Calculated properties

PBE run on cubic ZnCoFeV (space group P-43m) finished: volume per atom = 11.6 Å³ per atom